Computed values

InGaZnO4 (amorphous), In atom (bonded to 5 O; 3.66 Å from the defect) at interstitial H (charge +1; as a hydroxyl; nearest metals Ga at 2.5 Å, Zn at 2.5 Å, Zn at 2.5 Å, Zn at 2.6 Å and Ga at 3.0 Å) / HSE06 on r²SCAN geometries (remark: such values missed their lab check, which had only other elements; a learned potential made the glass) / nuclear quadrupole interaction constant C_Q(¹¹⁵In) 228 MHz